{"compound": "GeSn2Zn3O6", "space_group": "P4mm, tetragonal", "system": "constrained to the CdSn2Zn3O6 lattice", "method": "rev-vdW-DF2", "harmonic mean of the directional hole effective masses [m_e]": 0.804}
{"compound": "Mg5Zr4", "space_group": "I4/mmm", "system": "+2% biaxial strain in the (110) plane, other dimensions held", "method": "PBEsol", "average DOS within approximately ±0.2 eV of the Fermi level [states/eV per atom]": 0.744, "strain-induced change in total energy [meV per atom]": 7.047, "mean in-plane stress (negative in compression) [GPa]": 2.447}